Calculations on an N atom (in a molecule with no bond to the surface; bonded to 2 C and Hf; accepting an H bond from O; one of 3 alike) of intact adsorbed HfCp(NMe2)3 on α-cristobalite SiO2(101) with 4.9 single silanols per nm² (coverage 0.61 per nm²) with HSE06 ΔSCF on r2SCAN+rVV10 geometries (remark: its lab check passed, but had no case like this) yield a core-level N 1s binding energy (from the vacuum level of the adsorbate-free surface, calibrated to one measured line) of 403.66 eV. With r2SCAN ΔSCF on r2SCAN+rVV10 geometries, we obtain for an N atom (bonded to N, and to Ru of the surface) of intact adsorbed N2 on clean RuAl(110) surface (coverage 1.00 per nm²) (remark: its lab check passed, but had no case like this) a core-level N 1s binding energy (from the Fermi level, calibrated to one measured line) of 400.30 eV. With RPBE ΔSCF on r2SCAN+rVV10 geometries, we obtain for an N atom (bonded to 2 H and N, and to Ru of the surface) of intact adsorbed N2H4 on 0.25 ML O(hcp)/Ru(0001)-(2×2) (coverage 0.99 per nm²) a core-level N 1s binding energy (from the Fermi level, calibrated to one measured line) of 400.45 eV. With PBEsol ΔSCF on r2SCAN+rVV10 geometries, we obtain for an N atom (bonded to N, and to Ir of the surface) of intact adsorbed N2O on bare Ir(111) (coverage 0.98 per nm²) (remark: at best metastable, as a reacted form is lower) a core-level N 1s binding energy (from the Fermi level, calibrated to one measured line) of 397.60 eV. Calculations on an N atom (bonded to 2 C and Hf, and to Ga of the surface) of intact adsorbed Hf(NMe2)4 on bare, unpassivated amorphous InGaZnO$_4$ (coverage 0.86 per nm²) with PBEsol ΔSCF on r2SCAN+rVV10 geometries (remark: its lab check passed, but had no case like this; one small patch, and a learned potential made the glass; partly dissociated, with a bond stretched by over 18%) yield a core-level N 1s binding energy (from the vacuum level of the adsorbate-free surface, calibrated to one measured line) of 404.18 eV. Calculations on a surface N atom (bonded to 5 Ti, and to Hf of the adsorbate; 0.2 Å above the adsorbate-free surface's top heavy atom) beside the adsorbed product of the step Hf(NEtMe)4 → Hf(NEtMe)3* + NEtMe* on clean TiN(100) surface (coverage 0.86 per nm²) with RPBE ΔSCF on r2SCAN+rVV10 geometries (remark: its lab check passed, but had no case like this; the product may have lower forms; the hole is probably overscreened in this small cell) yield a core-level N 1s binding energy (from the Fermi level, calibrated to one measured line) of 397.46 eV and a core-level N 1s binding-energy shift (relative to the substrate's own line) of 0.25 eV. With HSE06 ΔSCF on r2SCAN+rVV10 geometries, we obtain for an N atom (bonded to 2 H and N) of intact adsorbed N2H4 on bare Si(100) in the p(2×2) buckled-dimer reconstruction (coverage 0.85 per nm²) (remark: at best metastable, as a reacted form is lower; less sure, as electrons probably drifted into a level that the hole pulls down) a core-level N 1s binding energy (from the vacuum level of the adsorbate-free surface, calibrated to one measured line) of 405.49 eV. With HSE06 ΔSCF on r2SCAN+rVV10 geometries, we obtain for a surface N atom (bonded to 2 Si, and to Al of the adsorbate; 1.5 Å below the adsorbate-free surface's top heavy atom) beside the adsorbed product of the step N-H* + AlCl3 → N-AlCl2* + HCl on β-Si$_3$N$_4$(0001) surface with 6.0 NH$_2$ and 6.0 NH groups per nm² (coverage 0.67 per nm²) (remark: its lab check passed, but had no case like this; the product may have lower forms) a core-level N 1s binding energy (from the vacuum level of the adsorbate-free surface, calibrated to one measured line) of 400.09 eV and a core-level N 1s binding-energy shift (relative to the substrate's own line) of -0.35 eV. Calculations on an N atom (bonded to 2 C and Sn; one of 2 alike) of intact adsorbed Sn(NMe2)4 on adsorbate-free Mo (110) facet (coverage 0.89 per nm²) with r2SCAN ΔSCF on r2SCAN+rVV10 geometries (remark: its lab check passed, but had no case like this; at best metastable, as a reacted form is lower) yield a core-level N 1s binding energy (from the Fermi level, calibrated to one measured line) of 397.64 eV. With PBEsol ΔSCF on r2SCAN+rVV10 geometries, we obtain for an N atom (in C6H15NSi; bonded to 2 C and Si, and to W of the surface) of reacted SiH3(NiPr2) (split into C6H16NSi (on W) and H (on W)) on bare W(110) (coverage 0.88 per nm²) (remark: its lab check passed, but had no case like this; other products may be lower) a core-level N 1s binding energy (from the Fermi level, calibrated to one measured line) of 398.75 eV. With HSE06 ΔSCF on r2SCAN+rVV10 geometries, we obtain for an N atom (bonded to 2 N) of intact adsorbed benzotriazole on amorphous Al2O3 with 7.2 OH per nm² (coverage 0.90 per nm²) (remark: its lab check passed, but had no case like this; one small patch, and a learned potential made the glass; the surface is metastable, as it has a lower form) a core-level N 1s binding energy (from the vacuum level of the adsorbate-free surface, calibrated to one measured line) of 406.31 eV. Calculations on a surface N atom (bonded to 3 Al, and to Ga of the adsorbate; 0.1 Å above the adsorbate-free surface's top heavy atom; one of 2 alike) beside reacted GaMe3 (split into CH3Ga (on Al and N) and 2 × CH3 (on Al)) on bare AlN(10-10) (coverage 1.08 per nm²) with r2SCAN ΔSCF on r2SCAN+rVV10 geometries (remark: its lab check passed, but had no case like this; other products may be lower) yield a core-level N 1s binding energy (from the vacuum level of the adsorbate-free surface, calibrated to one measured line) of 401.24 eV, a core-level N 1s binding-energy shift (relative to the substrate's own line) of 0.13 eV, an initial-state part of the N 1s shift (relative to the substrate's own line) of 0.24 eV and a final-state (screening) part of the N 1s shift (relative to the substrate's own line) of -0.11 eV.